Simulation summary

According to r2SCAN+SOC, mobile holes (h⁺) in Bi6O19Sr4 in I23 (remark: The undoped crystal's own electrons and holes change the coefficient by 10 μV/K or more up to 10¹⁹ per cm³ at 600 K and up to 10²⁰ at 900 K, and the second set's often at heavier doping and lower temperature too. Those values, of which some even have their sign reversed, hang on the gap, and on giving electrons and holes the same relaxation time. r2SCAN usually makes a gap too narrow. HSE06 gives these bands a gap of 1.57 eV; The holes are so heavy that they may hop rather than move in bands, which the calculation assumes) has a max. power factor/τ (T = 300 K) of 2.9 ×10¹⁰ W/(m K² s), a max. power factor/τ (T = 600 K) of 1.5 ×10¹⁰ W/(m K² s) and a max. power factor/τ (T = 900 K) of 0.99 ×10¹⁰ W/(m K² s).

According to HSE06+SOC, electrons as charge carriers in Al4Ba3O9 in P-1 has a S at carrier concentration 1e+18 cm⁻³ and T = 300 K of -389 uV/K, a S at carrier concentration 1e+19 cm⁻³ and T = 300 K of -200 uV/K and a S at carrier concentration 1e+20 cm⁻³ and T = 300 K of -61 uV/K.

According to r2SCAN+rVV10, O8Pb2Ti3 in C2/m has a high-frequency edge of the phonon DOS of 713 cm^-1, a highest LO phonon frequency at Γ of 713 cm^-1, a mean vibrational frequency of 332 cm^-1, a Debye temperature θD from the average phonon frequency of 637 K, a maximum phonon gap of 0 cm^-1 and a zero-point vibrational energy of 61.7 meV atom⁻¹.

According to r²SCAN, NaCl-type lutetium nitride (temp. 600 K) has a frequency at which the normalised accumulated lattice thermal conductivity for 100 nm crystallites reaches 50% of 128 cm^-1 and a frequency at which the normalised accumulated lattice thermal conductivity for 100 nm crystallites reaches 90% of 387 cm^-1.

At the r²SCAN level, AsNaS2 in P21/c (temp. 300 K) shows an a-axis lattice thermal conductivity of 1.3 W/m·K, a phonon thermal conductivity along b of 1.2 W/m·K and a lattice thermal conductivity κl in the c direction of 3.4 W/m·K.

At the r2SCAN+U level, CaCoP2O7 in P-1 (at 600 K) shows a lattice thermal conductivity along the a axis within a single 100 nm grain of 1.2 W/m·K, an intragrain lattice thermal conductivity along b for a grain size of 100 nm of 1.5 W/m·K and a lattice thermal conductivity along the c axis within a single 100 nm grain of 1.4 W/m·K.

According to r²SCAN, barium carbonate in Pmmn has a vibrational free energy F_vib at T = 50 K of 94 meV atom⁻¹, a vibrational free energy F_vib at T = 100 K of 91 meV atom⁻¹, a vibrational free energy F_vib at T = 200 K of 79 meV atom⁻¹, a vibrational free energy F_vib at T = 298 K of 59 meV atom⁻¹, a vibrational free energy F_vib at T = 600 K of -32 meV atom⁻¹ and a vibrational free energy F_vib at T = 1000 K of -203 meV atom⁻¹.

At the r2SCAN+rVV10 level, ordered SnSe1.5S0.5 in Pm shows a high-frequency edge of the phonon DOS of 307 cm^-1, a highest LO phonon frequency at Γ of 307 cm^-1, a mean vibrational frequency of 155 cm^-1, a Debye temperature θD from the average phonon frequency of 297 K, a maximum phonon gap of 0 cm^-1 and a zero-point vibrational energy of 28.8 meV atom⁻¹.

According to r²SCAN, Cr3Mg2ScSe8 in R-3m has an average frequency weighted by the Mg partial VDOS of 247 cm^-1, an average frequency weighted by the Sc partial VDOS of 204 cm^-1, an average frequency weighted by the Cr partial VDOS of 215 cm^-1 and an average frequency weighted by the Se partial VDOS of 150 cm^-1.

Experiment gives Ag (fcc, Fm-3m) a bulk modulus of 100 GPa. At the r²SCAN level, hcp silver in P63/mmc shows a pressure coefficient of the highest-frequency mode of 4.4 cm-1/GPa, a Grüneisen constant of the highest-frequency vibration of 2.80, a γ_min for phonon modes with ω ≥ 50 cm-1 of 2.2 and a modulus of volume elasticity of 103 GPa.

According to r2SCAN+U, MnO8V3 in Cm (temp. 600 K) has an a-axis lattice thermal conductivity of 2.5 W/m·K, a phonon thermal conductivity along b of 3.2 W/m·K and a lattice thermal conductivity κl in the c direction of 2.0 W/m·K.

At the r2SCAN+U level, delafossite palladium cobaltate shows a directionally averaged linear thermal expansion coefficient αL at 100 K of 2.3 ppm/K, a directionally averaged linear thermal expansion coefficient αL at 200 K of 4.4 ppm/K, a directionally averaged linear thermal expansion coefficient αL at 300 K of 5.9 ppm/K, a directionally averaged linear thermal expansion coefficient αL at 400 K of 6.8 ppm/K, a directionally averaged linear thermal expansion coefficient αL at 500 K of 7.3 ppm/K and a directionally averaged linear thermal expansion coefficient αL at 700 K of 7.8 ppm/K.

According to r2SCAN+SOC, BaO3Sn2 in C2/c has a thermopower S (undoped, T = 900 K) of -68 uV/K.

According to HSE06+SOC, electrons as charge carriers in AgInO5Se in C2/c has a max. power factor/τ (T = 300 K) of 2.5 ×10¹⁰ W/(m K² s), a max. power factor/τ (T = 600 K) of 6.8 ×10¹⁰ W/(m K² s) and a max. power factor/τ (T = 900 K) of 12 ×10¹⁰ W/(m K² s).

According to r²SCAN, Fe15Mn in Pm-3m has a high-frequency edge of the phonon DOS of 307 cm^-1, a mean vibrational frequency of 219 cm^-1, a Debye temperature θD from the average phonon frequency of 420 K, a maximum phonon gap of 0 cm^-1, a zero-point vibrational energy of 40.7 meV atom⁻¹ and a specific heat at constant volume at 298 K of 0.406 J/(g K).

According to r²SCAN, Hf5Si3 in P63/mcm has a high-frequency edge of the phonon DOS of 378 cm^-1, a mean vibrational frequency of 194 cm^-1, a Debye temperature θD from the average phonon frequency of 373 K, a maximum phonon gap of 54 cm^-1, a zero-point vibrational energy of 36.1 meV atom⁻¹ and a specific heat at constant volume at 298 K of 0.187 J/(g K).

At the HSE06+SOC level, AuInSe3Sn in Cmcm shows an intrinsic thermopower at 300 K with a scattering rate proportional to the density of states of 349 uV/K, an intrinsic thermopower at 600 K with a scattering rate proportional to the density of states of 190 uV/K and an intrinsic thermopower at 900 K with a scattering rate proportional to the density of states of 160 uV/K.

According to r2SCAN+SOC, mobile holes (h⁺) in AgO4PdRh in Imma (remark: The undoped crystal's own electrons and holes change the coefficient by 10 μV/K or more up to 10¹⁸ per cm³ at 300 K, up to 10²⁰ at 600 K and up to 10²¹ at 900 K, and the second set's often at heavier doping and lower temperature too. Those values, of which some even have their sign reversed, hang on the gap, and on giving electrons and holes the same relaxation time. r2SCAN usually makes a gap too narrow. HSE06 gives these bands a gap of 1.21 eV) has a max. power factor/τ (T = 300 K) of 14 ×10¹⁰ W/(m K² s), a max. power factor/τ (T = 600 K) of 28 ×10¹⁰ W/(m K² s) and a max. power factor/τ (T = 900 K) of 29 ×10¹⁰ W/(m K² s).

According to r²SCAN, O14Tl3V5 in P31m has a longitudinal e_max of 0.84 C m⁻², a maximum longitudinal piezoelectric strain coefficient of 21.6 pC/N, a largest shear piezoelectric strain coefficient of 43.2 pC/N, an absolute value of the hydrostatic piezoelectric modulus dh of 14.3 pC/N, a maximum longitudinal piezoelectric voltage coefficient of 165 mV m/N and a maximum piezoelectric coupling k² for the thickness mode of 6.2 %.

According to r2SCAN+U, AlMoO6V in P42nm (temp. 600 K) has a Λ_median of heat-carrying phonons of 11 nm, a median heat-carrier speed of 4.3 km s⁻¹ and a κ-weighted median phonon relaxation time of 1.8 ps.

At the r²SCAN level, CsLaO12P4 in P21 shows a main Raman peak position of 1178 cm^-1, a percentage contribution of the strongest mode to the total integrated Raman intensity of 18, a scattering efficiency of the most intense Raman band of 34 ×10⁻⁹ per cm per sr, a total Raman efficiency S_tot of 190 ×10⁻⁹ per cm per sr and an average electronic contribution to the dielectric constant of 2.43.

At the r2SCAN+U level, Cu2GaCrO4 in P-3m1 (at 600 K) shows a lattice thermal conductivity along the a axis within a single 100 nm grain of 8.7 W/m·K, an intragrain lattice thermal conductivity along b for a grain size of 100 nm of 8.7 W/m·K and a lattice thermal conductivity along the c axis within a single 100 nm grain of 11 W/m·K.

According to HSE06, CuPbPr in P63/mmc has a ni(300 K) of 7.5e+20 cm⁻³, a ni(600 K) of 7.9e+20 cm⁻³ and a ni(900 K) of 8.7e+20 cm⁻³.

At the HSE06+SOC level, electrons as charge carriers in ordered Mg0.25Zn0.75S in I-42m shows a S at carrier concentration 1e+18 cm⁻³ and T = 600 K of -390 uV/K, a S at carrier concentration 1e+19 cm⁻³ and T = 600 K of -201 uV/K and a S at carrier concentration 1e+20 cm⁻³ and T = 600 K of -65 uV/K.